Calculated properties

A neutral H interstitial in HfTiCN (space group P4/mmm, tetragonal) (32-atom host supercell) was studied in PBEsol, where its density of states within about 0.4 eV of the Fermi level equals 0.297 states/eV per atom.
The (0001) surface plane of TaGeSi (space group P3_212, trigonal) (6.6 Å thick film) was studied in PBEsol, where its mean distance to the nearest neighbour equals 2.619 Å, its distance between the film's outermost nuclei equals 4.767 Å and its shortest distance between two atoms equals 2.535 Å.
Cl substituting for O (next to 5 Mg and 1 Zn) in Mg5ZnO6 (space group C2/m) (1 in 12) was studied in SevenNet-l3i5 (machine-learned potential), where its substitution energy equals 5.16 eV.
A neutral Ga vacancy (site 2 of 2) in InGaAlN3 (space group P3m1) (36-atom cell) was studied in PBEsol (remark: doubtful: the moment doesn't fit the electron count, so bands are partly filled on this k-mesh), where its net spin moment of the cell equals 2.127 μB and its largest spin moment on one atom equals 0.536 μB.
The (010) surface of Sc2AlN3 (space group C2/c) (9.3 Å film) was studied in PBEsol, where its mean distance to the nearest neighbour equals 2.032 Å, its distance between the film's outermost nuclei equals 7.732 Å and its shortest distance between two atoms equals 1.958 Å.
Within PET-OMat-S (machine-learned potential), MoIn (space group Pm-3m, cubic) is found to have a volume of 18.2 Å³ per atom.
The (001) surface plane of magnesium ditantalate (MgTa2O6) (space group P4_2/mnm, tetragonal) (13.8 Å thick film) was studied in PBEsol, where its surface energy equals 2.27 J/m².
Within PBEsol, ZnMgO2 (space group R3m, rhombohedral) (remark: doubtful: it includes the strain energy of another functional's geometry) is found to have a formation energy of -2.11 eV per atom.
Within PBEsol, the (010) surface plane of MnP-type nickel monogermanide (5.1 Å thick film) is found to have a density of states within about 0.4 eV of the Fermi level of 0.546 states/eV per atom.
Sn4Sr3BaO12 (space group Pmm2, orthorhombic) was studied in AM05 (remark: doubtful), where its hole mass (harmonic mean over directions) equals 1.671 m_e.
Within PBE, S incorporated on the C sublattice (site 2 of 2) in NbTa2C3 (space group C2/m, monoclinic) (substituted fraction x = 1/15) (remark: doubtful: it includes the strain energy of another functional's geometry) is found to have a substitution energy of 1.07 eV.
Within PET-MAD-S 1.6+D3(BJ) (machine-learned potential), CaBaF4 (space group R-3m, rhombohedral) is found to have a volume of 16.4 Å³ per atom.